| Compound | System | Functional | Remark | Alloy formation energy referenced to the corresponding MoPBr and WPBr sheets [meV atom⁻¹] |
|---|---|---|---|---|
| MoWP₂Br₂ | atomically thin sheet | DFT (r2SCAN) | doubtful: it includes the strain energy of another functional's geometry | -4.074 |
| MoW3P4Br4 | sheet | SevenNet-0+D3(BJ) (machine-learned potential) | doubtful: the cell and its end members may not have kept one structure | -1.006 |
| Mo₃WP₄Br₄ | atomically thin sheet | DFT (PBE) | doubtful: the cell and its end members may not have kept one structure | -2.584 |